Simulation summary

## Sc2NiIr3 in R-3m
DFT-r2SCAN results
L* value: 85
a* (CIELAB colour): 0.00
yellowness (b*): 1
chroma (C*<sub>ab</sub>): 1

## BaSrAu in I4mm, #107
r2SCAN+rVV10 results
L* value: 82
a* (CIELAB colour): 0.00
yellowness (b*): 18
chroma (C*<sub>ab</sub>): 18

## Y<sub>2</sub>Co<sub>2</sub>SnC in Immm, #71
DFT-r2SCAN results
L* value: 75
a* (CIELAB colour): -3
yellowness (b*): 11
chroma (C*<sub>ab</sub>): 11

## Sr<sub>2</sub>Pd<sub>4</sub>InSb<sub>3</sub> in P-4m2, #115
DFT-r2SCAN results
L* value: 80
a* (CIELAB colour): -8
yellowness (b*): 34
chroma (C*<sub>ab</sub>): 35

## Mg<sub>3</sub>Cu<sub>4</sub>Ge<sub>4</sub> in Immm, #71
DFT-r2SCAN results
L* value: 76
a* (CIELAB colour): 3
yellowness (b*): -2
chroma (C*<sub>ab</sub>): 3

## BaCu2Zn5 in Immm
DFT-r2SCAN results
L* value: 90
a* (CIELAB colour): -1
yellowness (b*): 4
chroma (C*<sub>ab</sub>): 4

## Ca<sub>2</sub>La<sub>4</sub>Sb<sub>3</sub>O<sub>2</sub> in I4/mmm, #139
r2SCAN+rVV10 results
L* value: 60
a* (CIELAB colour): -5
yellowness (b*): -10
chroma (C*<sub>ab</sub>): 11

## Ag<sub>7</sub>Ga<sub>2</sub>Al<sub>2</sub> in Imm2, #44
DFT-r2SCAN results
L* value: 83
a* (CIELAB colour): 1
yellowness (b*): -1
chroma (C*<sub>ab</sub>): 1

## CaNiGa<sub>3</sub> in I4mm, #107
DFT-r2SCAN results
L* value: 81
a* (CIELAB colour): 3
yellowness (b*): 15
chroma (C*<sub>ab</sub>): 15

## La2Pt4SnSb3 in P-4m2
DFT-r2SCAN results
L* value: 76
a* (CIELAB colour): -3
yellowness (b*): 6
chroma (C*<sub>ab</sub>): 6

## Ba<sub>2</sub>PdSe in Cmcm, #63
r2SCAN+rVV10 results
L* value: 61
a* (CIELAB colour): -5
yellowness (b*): 4
chroma (C*<sub>ab</sub>): 6

## Ba<sub>2</sub>Cu<sub>6</sub>P<sub>5</sub> in I4/mmm, #139
DFT-r2SCAN results
L* value: 60
a* (CIELAB colour): 14
yellowness (b*): 12
chroma (C*<sub>ab</sub>): 18

## Ba<sub>2</sub>Mg<sub>6</sub>PdZn in Fm-3m, #225
DFT-r2SCAN results
L* value: 78
a* (CIELAB colour): 1
yellowness (b*): -3
chroma (C*<sub>ab</sub>): 4

## FeIr<sub>4</sub>Al<sub>5</sub> in P4/mmm, #123
DFT-r2SCAN results
L* value: 73
a* (CIELAB colour): -1
yellowness (b*): 5
chroma (C*<sub>ab</sub>): 5

## LaYRu<sub>2</sub>Sn<sub>2</sub> in Cm, #8
DFT-r2SCAN results
L* value: 75
a* (CIELAB colour): 1
yellowness (b*): 3
chroma (C*<sub>ab</sub>): 3

## CaLaGa4 in Immm
DFT-r2SCAN results
L* value: 73
a* (CIELAB colour): 5
yellowness (b*): 0.00
chroma (C*<sub>ab</sub>): 5

## MgGa<sub>6</sub> in P4/nbm, #125
DFT-r2SCAN results
L* value: 91
a* (CIELAB colour): -1
yellowness (b*): -1
chroma (C*<sub>ab</sub>): 2

## La<sub>2</sub>YGa<sub>2</sub> in P4/mbm, #127
DFT-r2SCAN results
L* value: 74
a* (CIELAB colour): 0.00
yellowness (b*): -3
chroma (C*<sub>ab</sub>): 3

## MoMnGaC in P63mc
DFT-r2SCAN results
L* value: 77
a* (CIELAB colour): 1
yellowness (b*): 3
chroma (C*<sub>ab</sub>): 3

## Fe<sub>2</sub>CoAuN in P4/mmm, #123
DFT-r2SCAN results
L* value: 74
a* (CIELAB colour): 2
yellowness (b*): 1
chroma (C*<sub>ab</sub>): 2

## BaCo<sub>2</sub>AsP in I4mm, #107
DFT-r2SCAN results
L* value: 68
a* (CIELAB colour): 0.00
yellowness (b*): 6
chroma (C*<sub>ab</sub>): 6

## Sc<sub>5</sub>NiCu<sub>4</sub> in P4/mmm, #123
DFT-r2SCAN results
L* value: 66
a* (CIELAB colour): 6
yellowness (b*): 6
chroma (C*<sub>ab</sub>): 9

## La3PSe2 in C2/c
r2SCAN+rVV10 results
L* value: 46
a* (CIELAB colour): -12
yellowness (b*): -13
chroma (C*<sub>ab</sub>): 18

## LaYSbTe in R3m, #160
r2SCAN+rVV10 results
L* value: 62
a* (CIELAB colour): -4
yellowness (b*): -5
chroma (C*<sub>ab</sub>): 7